Simulation summary

* the reaction Mo((CH3)3CN)2(N(CH3)2)2* + O* → Mo((CH3)3CN)2(CH3NCH2)(N(CH3)2)* + OH* on Mo(111): rev-vdW-DF2 (remark: this method missed its lab check) E_a relative to separately adsorbed reactants 0.58 eV
* reaction iPr-amd* + O* → CH3CH(CH3)NC(CH3)NC(CH3)CH3* + OH* on Cu(111), iPr-amd: N,N'-diisopropylacetamidinate: optB88-vdW//rev-vdW-DF2 (remark: the same calculation in rev-vdW-DF2 missed its lab check) E_a relative to separately adsorbed reactants 0.92 eV
* reaction CH3C(C)CHC(CH3)CHO* + O* → CH3C(C)CC(CH3)CHO* + OH* on the Ru(10-11) surface: rev-vdW-DF2 (remark: this method missed its lab check) E_a relative to separately adsorbed reactants 1.88 eV
* reaction Ir(CH2CHCH2)(CO)3* + O* → Ir(CH2CHCH)(CO)3* + OH* on the Ir(211) surface: optB88-vdW//rev-vdW-DF2 (remark: the same calculation in rev-vdW-DF2 missed its lab check; the barrier may be far too high, as the path may not begin at the reactant's lowest pose; further bonds break past the saddle) E_a relative to separately adsorbed reactants 1.96 eV